Formula; Symmetry; Theory; Result
AgNaH2O2; #6; DFT-PBEsol; density of states N(E) averaged over approximately E_F ± 0.2 eV 0.053 states/eV per atom
MoV2TaCN3; #156; DFT-r2SCAN; density of states at the Fermi level 0.257 states/eV per atom